Q: What does r2SCAN+rVV10 give for tetragonal Ta7HgTeSe [P4/nmm]?
A: The density is 13.59 g cm⁻³, the energy relative to competing phases is 7 meV per atom, the cohesive energy is 6.67 eV per atom and the density of states at the Fermi level is 0.60 per eV per atom.